Simulation summary

With DFT (r2SCAN), we obtain for Ti6PdZn (No. 200) (remark: metallic, and in good metals electrons carry most of the heat) a bulk/shear modulus ratio of 2.51, a compressional wave velocity of 5.73 km s⁻¹, a v_t of 2.92 km s⁻¹, a Debye velocity of 3.28 km s⁻¹, a θ_D of 386 K and a minimum phonon thermal conductivity of 1.0 W/(m K). Calculations on ErMnGe (Pnma) with DFT (r2SCAN) (remark: metallic, and in good metals electrons carry most of the heat) yield a bulk/shear modulus ratio of 1.54, a compressional wave velocity of 4.35 km s⁻¹, a v_t of 2.57 km s⁻¹, a Debye velocity of 2.85 km s⁻¹, a θ_D of 316 K and a minimum phonon thermal conductivity of 0.73 W/(m K). With r2SCAN+U, we obtain for Cr(BF4)2 (No. 15) a bulk/shear modulus ratio of 2.57, a compressional wave velocity of 3.30 km s⁻¹, a v_t of 1.67 km s⁻¹, a Debye velocity of 1.87 km s⁻¹, a θ_D of 243 K and a minimum phonon thermal conductivity of 0.70 W/(m K). Calculations on TiTa2Ir3 (No. 65) with DFT (r2SCAN) (remark: metallic, and in good metals electrons carry most of the heat) yield a bulk/shear modulus ratio of 2.70, a compressional wave velocity of 4.87 km s⁻¹, a v_t of 2.43 km s⁻¹, a Debye velocity of 2.72 km s⁻¹, a θ_D of 325 K and a minimum phonon thermal conductivity of 0.87 W/(m K). Calculations on Sm(NH2SO3)3·H2O (No. 2) with r2SCAN+rVV10 yield a bulk/shear modulus ratio of 1.80, a compressional wave velocity of 4.34 km s⁻¹, a v_t of 2.45 km s⁻¹, a Debye velocity of 2.73 km s⁻¹, a θ_D of 372 K and a minimum phonon thermal conductivity of 1.1 W/(m K). With DFT (r2SCAN), we obtain for Ta2NbP (No. 63) (remark: metallic, and in good metals electrons carry most of the heat) a bulk/shear modulus ratio of 2.23, a compressional wave velocity of 5.35 km s⁻¹, a v_t of 2.83 km s⁻¹, a Debye velocity of 3.17 km s⁻¹, a θ_D of 371 K and a minimum phonon thermal conductivity of 0.95 W/(m K). With DFT (r2SCAN), we obtain for MgPt8 (No. 139) (remark: metallic, and in good metals electrons carry most of the heat) a bulk/shear modulus ratio of 2.76, a compressional wave velocity of 4.33 km s⁻¹, a v_t of 2.14 km s⁻¹, a Debye velocity of 2.40 km s⁻¹, a θ_D of 289 K and a minimum phonon thermal conductivity of 0.78 W/(m K). Calculations on Ca2InRhO6 (No. 14) with DFT (r2SCAN) yield a bulk/shear modulus ratio of 2.30, a compressional wave velocity of 6.79 km s⁻¹, a v_t of 3.56 km s⁻¹, a Debye velocity of 3.98 km s⁻¹, a θ_D of 516 K and a minimum phonon thermal conductivity of 1.5 W/(m K). Calculations on Hf2Ni3P3 (No. 62) with DFT (r2SCAN) (remark: metallic, and in good metals electrons carry most of the heat) yield a bulk/shear modulus ratio of 1.96, a compressional wave velocity of 5.79 km s⁻¹, a v_t of 3.19 km s⁻¹, a Debye velocity of 3.56 km s⁻¹, a θ_D of 443 K and a minimum phonon thermal conductivity of 1.2 W/(m K). With DFT (r2SCAN), we obtain for Ag2InAsS4 (No. 1) a bulk/shear modulus ratio of 2.61, a compressional wave velocity of 3.32 km s⁻¹, a v_t of 1.67 km s⁻¹, a Debye velocity of 1.87 km s⁻¹, a θ_D of 202 K and a minimum phonon thermal conductivity of 0.49 W/(m K). Calculations on Ta3NbGa2C2 (No. 156) with DFT (r2SCAN) (remark: metallic, and in good metals electrons carry most of the heat) yield a bulk/shear modulus ratio of 1.71, a compressional wave velocity of 5.59 km s⁻¹, a v_t of 3.20 km s⁻¹, a Debye velocity of 3.56 km s⁻¹, a θ_D of 437 K and a minimum phonon thermal conductivity of 1.1 W/(m K). Calculations on Mg3As2 (Ia-3) with DFT (r2SCAN) yield a bulk/shear modulus ratio of 1.77, a compressional wave velocity of 5.52 km s⁻¹, a v_t of 3.14 km s⁻¹, a Debye velocity of 3.49 km s⁻¹, a θ_D of 362 K and a minimum phonon thermal conductivity of 0.80 W/(m K). Calculations on Pd6ZnSb2 (No. 189) with DFT (r2SCAN) (remark: metallic, and in good metals electrons carry most of the heat) yield a bulk/shear modulus ratio of 4.71, a compressional wave velocity of 4.07 km s⁻¹, a v_t of 1.66 km s⁻¹, a Debye velocity of 1.87 km s⁻¹, a θ_D of 219 K and a minimum phonon thermal conductivity of 0.64 W/(m K). With DFT (r2SCAN), we obtain for PuSn2 (I41/amd) (remark: metallic, and in good metals electrons carry most of the heat) a bulk/shear modulus ratio of 2.04, a compressional wave velocity of 3.12 km s⁻¹, a v_t of 1.70 km s⁻¹, a Debye velocity of 1.89 km s⁻¹, a θ_D of 190 K and a minimum phonon thermal conductivity of 0.41 W/(m K). Calculations on FeCo3 (No. 71) with DFT (r2SCAN) (remark: metallic, and in good metals electrons carry most of the heat) yield a bulk/shear modulus ratio of 1.82, a compressional wave velocity of 6.37 km s⁻¹, a v_t of 3.59 km s⁻¹, a Debye velocity of 3.99 km s⁻¹, a θ_D of 531 K and a minimum phonon thermal conductivity of 1.5 W/(m K). With DFT (r2SCAN), we obtain for Ti2V (No. 65) (remark: metallic, and in good metals electrons carry most of the heat) a bulk/shear modulus ratio of 2.73, a compressional wave velocity of 5.68 km s⁻¹, a v_t of 2.82 km s⁻¹, a Debye velocity of 3.16 km s⁻¹, a θ_D of 370 K and a minimum phonon thermal conductivity of 0.97 W/(m K). With DFT (r2SCAN), we obtain for YAgPb (P-62m) (remark: metallic, and in good metals electrons carry most of the heat) a bulk/shear modulus ratio of 2.00, a compressional wave velocity of 3.65 km s⁻¹, a v_t of 2.00 km s⁻¹, a Debye velocity of 2.23 km s⁻¹, a θ_D of 228 K and a minimum phonon thermal conductivity of 0.50 W/(m K). Calculations on Mg2TeS (No. 156) with r2SCAN+rVV10 yield a bulk/shear modulus ratio of 2.93, a compressional wave velocity of 4.63 km s⁻¹, a v_t of 2.24 km s⁻¹, a Debye velocity of 2.52 km s⁻¹, a θ_D of 249 K and a minimum phonon thermal conductivity of 0.56 W/(m K). With DFT (r2SCAN), we obtain for Ag3MnSc3S8 (No. 166) a bulk/shear modulus ratio of 4.67, a compressional wave velocity of 4.57 km s⁻¹, a v_t of 1.87 km s⁻¹, a Debye velocity of 2.11 km s⁻¹, a θ_D of 231 K and a minimum phonon thermal conductivity of 0.62 W/(m K). With DFT (r2SCAN), we obtain for YbPdIn (No. 189) (remark: metallic, and in good metals electrons carry most of the heat) a bulk/shear modulus ratio of 2.97, a compressional wave velocity of 3.39 km s⁻¹, a v_t of 1.63 km s⁻¹, a Debye velocity of 1.83 km s⁻¹, a θ_D of 196 K and a minimum phonon thermal conductivity of 0.47 W/(m K). With DFT (r2SCAN), we obtain for Ba2PdCu3Ge4 (No. 115) (remark: metallic, and in good metals electrons carry most of the heat) a bulk/shear modulus ratio of 1.95, a compressional wave velocity of 3.86 km s⁻¹, a v_t of 2.13 km s⁻¹, a Debye velocity of 2.37 km s⁻¹, a θ_D of 259 K and a minimum phonon thermal conductivity of 0.61 W/(m K). Calculations on Tm2Co3Ga9 (No. 63) with DFT (r2SCAN) (remark: metallic, and in good metals electrons carry most of the heat) yield a bulk/shear modulus ratio of 1.63, a compressional wave velocity of 5.04 km s⁻¹, a v_t of 2.93 km s⁻¹, a Debye velocity of 3.25 km s⁻¹, a θ_D of 391 K and a minimum phonon thermal conductivity of 0.99 W/(m K). Calculations on Cu2Cr3HfS8 (No. 53) with DFT (r2SCAN) (remark: metallic, and in good metals electrons carry most of the heat) yield a bulk/shear modulus ratio of 2.31, a compressional wave velocity of 5.53 km s⁻¹, a v_t of 2.90 km s⁻¹, a Debye velocity of 3.24 km s⁻¹, a θ_D of 369 K and a minimum phonon thermal conductivity of 0.92 W/(m K). Calculations on ScNb2C2 (No. 15) with DFT (r2SCAN) (remark: metallic, and in good metals electrons carry most of the heat) yield a bulk/shear modulus ratio of 1.80, a compressional wave velocity of 7.29 km s⁻¹, a v_t of 4.12 km s⁻¹, a Debye velocity of 4.58 km s⁻¹, a θ_D of 569 K and a minimum phonon thermal conductivity of 1.5 W/(m K).